formula	symmetry	system	functional	remark	work function [eV]
orthorhombic Sr$_{2}$Ag(0 0 1) surface	Pnma, #62	11.1 Å film	vdW-DF3-opt1	-	2.71
hexagonal ordered HfAs$_{0.5}$P$_{0.5}$(11$\bar{2}$0) surface	P6$_{3}$/mmc, #194	3.7 Å film	HSE	-	4.60
Sc4Pt3Ga	R-3m	(11-20) surface, 11.6 Å film	TASK	-	3.25
monoclinic AgCu$_{3}$Au$_{4}$Sn$_{4}$(0 1 0) surface	C2/m, #12	13.1 Å film	r2SCAN+D3(BJ)-ATM	doubtful: the k-mesh, or the interpolation on it, may be too coarse	4.65
cubic Ni$_{6}$Zn$_{2}$C(1 1 1) surface	Fm$\bar{3}$m, #225	16.6 Å film	r2SCAN+rVV10	-	5.31
tetragonal Fe$_{3}$Pt$_{2}$(0 0 1) surface	I4/mmm, #139	9.2 Å film	r²SCAN	-	4.38
monoclinic FeNiB$_{2}$(0 1 0) surface	P2$_{1}$/m, #11	4.5 Å film	r²SCAN	doubtful	5.14
In6Ga2Bi	C2/m	(110) surface, 8.5 Å film	WC	-	3.81
OsTe2	Pnnm	(100) surface, 21.1 Å film	HSE	-	4.62
hexagonal Hf$_{6}$AlAs$_{2}$(10$\bar{1}$0) surface	P$\bar{6}$2m, #189	12.5 Å film	TM	-	3.75
tetragonal Ti$_{2}$CoCu(1 1 0) surface	P4mm, #99	8.6 Å film	r²SCAN	doubtful	4.15
TiPdIn	-	(10$\bar{1}$0) surface slab, about 8 Å thick, with Ga for the outermost In	HSE	-	4.81
orthorhombic TiNb$_{2}$Mo$_{3}$(0 1 0) surface	Amm2, #38	9.1 Å film	AM05	-	4.13
Cu$_{2}$SnBr$_{6}$	-	neutral antisite Sn on the Cu sublattice in a sheet, 36-atom cell	HSE	doubtful: the step to a band edge, which was taken from another method's bands, may not hold here	5.41
trigonal Sr$_{2}$PtIn$_{6}$(10$\bar{1}$0) surface	P$\bar{3}$m1, #164	11.4 Å film	HSEsol	-	3.17
MgRhIn2	Cmcm	(001) surface, 4.2 Å film	r²SCAN	-	3.70
orthorhombic NbSe$_{5}$	Cmcm, #63	free-standing 2D crystal, 3 layers	DFT-LDA	doubtful	4.53
BaRh$_{2}$GeP	-	(100) surface slab, about 8 Å thick	r²SCAN	-	3.90
orthorhombic iron disulfide(1 0 0) surface	-	6.6 Å film	r²SCAN	doubtful	4.81
Y3Sb2Te	-	(10-10) film, about 11 Å thick ({211} on the underlying cubic axes)	HISS	-	4.02
Hf$_{2}$IrCo$_{2}$	-	(100) surface slab, about 10 Å thick (on the ordered crystal's own axes), with Ni for the outermost Co	HSE	-	3.56
tetragonal HfZrAg(1 1 0) surface	P4/mmm, #123	9.0 Å film	HSE	-	3.83
rhombohedral Co$_{7}$Pt$_{6}$(10$\bar{1}$1) surface	R$\bar{3}$m, #166	12.1 Å film	r²SCAN	-	4.89
orthorhombic lithium tantalate(0 1 0) surface	Cmcm, #63	11.3 Å film	GGA-PBEsol	-	5.38
La2Rh2Au	Cmmm	(110) surface, 3.8 Å film	r²SCAN	doubtful	2.66
tetragonal NbMo$_{4}$(1 0 0) surface	I4/m, #87	7.1 Å film	r2SCAN+rVV10	-	4.33
orthorhombic ordered LaHf$_{0.5}$Zr$_{0.5}$Pt(0 0 1) surface	Ibam, #72	7.0 Å film	r²SCAN	-	3.07
orthorhombic LaBiTe(1 0 0) surface	Pnma, #62	16.0 Å film	GGA-PBEsol	-	4.30
monoclinic HfNb$_{2}$Sn(1 0 0) surface	P2$_{1}$/m, #11	4.2 Å film	r2SCAN+SOC	-	3.99
tetragonal BaMg$_{2}$AgSi(1 0 0) surface	I4mm, #107	6.8 Å film	HSE	-	3.43
hexagonal La$_{3}$PdSn$_{3}$Ge$_{2}$(10$\bar{1}$0) surface	P$\bar{6}$2m, #189	19.8 Å film	HSE	-	2.61
tetragonal ordered Ag$_{2}$Te$_{0.5}$Se$_{2.5}$(1 1 0) surface	I4/m, #87	6.2 Å film	r²SCAN	-	5.34